Calculations on the homogeneous gas-phase silylation step MoI<sub>4</sub> + SiH<sub>4</sub> → Mo(SiH<sub>3</sub>)I<sub>3</sub> + HI with ωB97M-V//ωB97X-D3(BJ) yield a Eckart tunneling factor at the highest transition state (100 °C) of 1.2, a Eckart tunneling factor at the highest transition state (200 °C) of 1.1, a Eckart tunneling factor at the highest transition state (300 °C) of 1.1 and a Eckart tunneling factor at the highest transition state (400 °C) of 1.1.
With ωB97M-V//ωB97X-D3(BJ), we obtain for the bimolecular gas-phase abstraction step OH + Al(CH<sub>3</sub>)<sub>3</sub> → H<sub>2</sub>O + Al(CH<sub>2</sub>)(CH<sub>3</sub>)<sub>2</sub> a Eckart tunneling factor at the highest transition state (100 °C) of 1, a Eckart tunneling factor at the highest transition state (200 °C) of 1, a Eckart tunneling factor at the highest transition state (300 °C) of 1 and a Eckart tunneling factor at the highest transition state (400 °C) of 1.